Simulation summary

- Pb2TiO4 (I4/mmm, #139), pressure: 3 GPa: DFT-PBEsol cell volume per atom 13.5 Å^3/atom
- C10H12Sb2O4 (P-1, #2): HSE06+D3(BJ) calculated smallest direct gap 4.751 eV
- V2OH2F2 (C2/c, #15): DFT-PBEsol calculated E_gap 0.69 eV
- HfZr4CN4 (R3m, #160): vdW-DF-C09 DOS within ~0.2 eV of E_F 0.313 states/eV per atom
- C2H4O2SSe (Pc, #7), pressure: 6 GPa: rVV10 electron effective mass 0.79 m_e
- Hf2Au4Cd3 (P-3m1, #164): DFT (r2SCAN) D_calc 14.31 g/cm3, mean nearest-neighbor separation 2.860 Å, cell length a 4.707 Å, cell length c 8.961 Å, average distance from the Hf site to its 14 nearest neighbors 3.105 Å
- NbMoSe4 (Amm2): HSE06+D3(BJ) DOS within ~0.4 eV of E_F 0.335 states/eV per atom
- Lu3In3Se2S4 (P1, #1): SOGGA (remark: doubtful) electron effective mass 0.30 m_e
- Pb2MgZnSe4 (Pmmm, #47): BLYP (remark: doubtful: it includes the strain energy of another functional's geometry) E_f -0.60 eV atom⁻¹
- Ca3MgZn2N2Bi2 (Pm, #6): DFT-PBEsol calculated E_gap 0.00 eV
- GaAlBAs2P (P1), P1 order with 50% unlike pairs: DFT (r2SCAN) ΔE vs. C2 order -0.560 meV/atom
- Ca2CdO3 (Immm): DFT (LDA) Debye characteristic temperature from elastic data 527.2 K
- scandium disilicide (ScSi2) (Cmcm, #63): HSE12s+SOC calculated E_gap 0.00 eV
- Sc2In2P3F3 (C2, #5), uniaxial [010] strain of -3%: hybrid DFT (HSE06) largest P–ligand distance in the first coordination shell 2.686 Å, average transverse strain 1.334 %
- Ir3Ag4Cu (P2/m), on the lattice of Co3Ag4Cu: rSCAN DOS within ~0.2 eV of E_F 0.950 states/eV per atom
- MoCu3RuNi3 (Aem2, #39): hybrid DFT (HSE06) calculated E_gap 0.00 eV
- TaWNb2Si4As4 (I4mm, #107), in the unit cell of TaWNb2Si4P4: PET-OMat-S (machine-learned potential) modulus of rigidity (Hill average) 119.3 GPa, modulus of elasticity (Hill average) 302.1 GPa, C11 430.9 GPa, C12 60.27 GPa, C13 141.2 GPa, C33 394.6 GPa
- TiCo5 (F-43m, #216): vdW-DF-cx (remark: doubtful) DOS within ~0.2 eV of E_F 1.299 states/eV per atom, electron spin polarization in an energy window around E_F -67.79 %, maximum spin magnetic moment on a single atom 1.609 μB
- Mg2Zn3S5 (I-4m2, #119): DFT (r2SCAN) calculated smallest direct gap 3.119 eV
- CrNi2Al (Pm-3m, #221): DFT-PBEsol (remark: not the ground state) cell volume per atom 11.7 Å^3/atom
- LaCoAl4 (Cmcm, #63): SG4 DOS within ~0.4 eV of E_F 0.457 states/eV per atom
- BaCaRu2O6 (Pmn21, #31), pressure: 5 GPa: DFT (r2SCAN) cell volume per atom 11.9 Å^3/atom
- CaAuBi (P63/mmc, #194): DFT (r2SCAN) cell length a 4.788 Å, cell length c 8.264 Å, D_calc 9.029 g/cm3, mean nearest-neighbor separation 2.993 Å, distance from calcium to the closest atom in its first coordination shell 3.451 Å, largest Ca–ligand distance in the first coordination shell 3.451 Å
- C3H6S (P21/c, #14): r2SCAN+D3(BJ) (remark: without LO-TO splitting) top zone-centre optical mode 3115 cm⁻¹
- cubic double perovskite barium iron molybdate, -2.4% isotropic strain within the (110) plane: PBEsol+DMFT maximum PM-phase persistent d-shell moment 4.718 μB, highest instantaneous on-site magnetic moment of the d electrons 4.746 μB
- MoWSi2C4 (P3m1, #156): PET-OMAD-S (machine-learned potential) E_f 0.19 eV atom⁻¹
- Sc3RhGaAl2SnGe (Ima2, #46): MS-PBEl DOS within ~0.4 eV of E_F 0.346 states/eV per atom
- Co3NiAl6 (Amm2, #38): DFT-PBEsol cell volume per atom 12.2 Å^3/atom
- Al4As3Sb (P-4m2, #115): hybrid DFT (HSE06) calculated smallest direct gap 1.674 eV
- InGaAl4Sb4P2 (Cm, #8): DFT (LDA) cell volume per atom 26.0 Å^3/atom
- molybdenum diselenide (MoSe2) (P21/m, #11): TASK (remark: doubtful) DOS within ~0.2 eV of E_F 0.125 states/eV per atom
- copper zinc germanium sulfide (Cu2ZnGeS4) (Aem2, #39): DFT (r2SCAN) (remark: doubtful) orientationally averaged effective hole mass (harmonic average) 0.720 m_e